First-principles data

When CdCu₂GeTe₄ [I4̄2m, tetragonal] is calculated with B3LYP, the calculated electronic band gap is 0.94 eV.

We ran HSE06 on Cd2SSe [R-3m] (+1.5% shear strain between [1-100] and [11-20]) and found that its calculated electronic band gap is 0.58 eV.